Calculated properties

a-InGaZnO4 at a low density of 4.75 g/cm³, In atom (neighbours O at 2.03, 2.12 and 2.17 Å; H at 1.71 Å; nearest metal Zn at 3.03 Å; 1.71 Å from the defect) at an O vacancy holding two H (charge 0; as two H on metals; the missing O was bonded to 2 In and 1 Zn; nearest metals In at 2.1 Å, In at 2.5 Å, Zn at 2.5 Å, Zn at 2.6 Å and Zn at 3.7 Å); r2SCAN meta-GGA (remark: not checked against measurements; a learned potential made the glass; with the core hole its sign may differ); In 1s XPS binding energy shift (initial-state approximation) referenced to the mean of all In sites in the defect-free film: 0.29 eV; initial-state ΔBE(In 1s) vs. the same atom without the defect: -0.03 eV